Simulation summary

Formula & Case & Theory & Remark & Change in standard Gibbs free energy at 25 °C [kJ mol⁻¹] \\
\hline
aqueous conversion of [Mo(H3SiO4)(OH)3(H2O)] (trigonal bipyramidal, triplet, ligand bound by 1 O, protonated at O ×3) to [MoO(H3SiO4)(OH)(H2O)3] (octahedral, singlet, ligand bound by 1 O, protonated at O ×3) & balanced by liquid water; ligand, in any protonation state: silicate & LC-ωPBE-D3(BJ)/SMD//B3LYP-D4 with no outer waters & not checked against measurements & 58.1 \\